Simulation summary

r2SCAN+rVV10 predicts that the (010) surface of Cd(NH3)2B6O10N2H6 (Fdd2) (ending in H over 2 H, N, H, H and N, from the bulk band edges) has an ionisation energy of 3.7 eV.
r2SCAN+U predicts that the (100) surface plane of MgCoP4O12 (C2/c) (O (out of PO) termination above a half-occupied layer of Co, O, P (out of PO) and O, from the bulk band edges) has an ionisation energy of 8.2 eV.
HSE06 gives the (101) surface of DyPS4 (I41/acd) (ending in 3 S over Dy2S2, from the bulk band edges) (remark: 4f levels left out) an ionisation energy of 6.7 eV.
HSE06 gives the (01-13) surface of CdI2-type VI2 (P-3m1) (ending in I over V, from the bulk band edges) an ionisation energy of 6.0 eV.